First-principles data

[PBE0@PBE] orthorhombic Ga2AlAs3 [Imm2], under biaxial strain of +2% in the (001) plane, other dimensions fixed: computed lowest direct band-gap energy E_dir = 1.904 eV
[HSE06@PBE] orthorhombic ordered W0.5Mo0.5O3 [Amm2]: computed lowest direct band-gap energy E_dir = 3.033 eV
[DFT (PBE)] orthorhombic In2GaAlAs4 [Fmm2] (remark: doubtful: the gap is so narrow that the bands may be crossed or inverted): computed lowest direct band-gap energy E_dir = 0.121 eV
[DFT (LDA)] Sn2OH2 [C2/m]: computed lowest direct band-gap energy E_dir = 0.153 eV